We ran r²SCAN+rVV10 on a surface W atom (bonded to 10 W, and to F of the adsorbate; level with the adsorbate-free surface's top heavy atom; one of 3 alike) beside reacted HF (split into F (on W) and H (on W)) on clean W(110) (coverage 0.88 per nm²) (remark: other products may be lower) and found that its minimum W–W bond length is 2.67 Å, its max. W-W bond distance is 3.20 Å and its interatomic distance of the W-F bond (substrate to adsorbate) is 2.32 Å.